First-principles data

G0W0 from r²SCAN, before the exciton run on Cs₂TiOF₄ (P4mm) finished: calculated QP gap E_g (G₀W₀, no e–h interaction) = 7.66 eV
r²SCAN+rVV10 run on RbZn₄Sb₃ (P4/mmm) finished: enthalpy of formation = -0.20 eV atom⁻¹